Computed values

Calculations on Zr substituting for V in TaV2C2 (R-3m) (1 in 14) with SCAN+rVV10 (remark: doubtful: it includes the strain energy of another functional's geometry) yield a substitution energy of -0.08 eV.